DFT results

According to PBE+D3(BJ), In<sub>2</sub>S<sub>2</sub>Se [P-3m1] has a heat of formation of -0.35 eV atom⁻¹.
At the PBE+D3 level, Te<sub>4</sub>Se<sub>5</sub> [P1] (P1 chemical order, 89% hetero-pairs) (remark: doubtful: it includes the strain energy of another functional's geometry) shows a heat of formation of 0.01 eV atom⁻¹.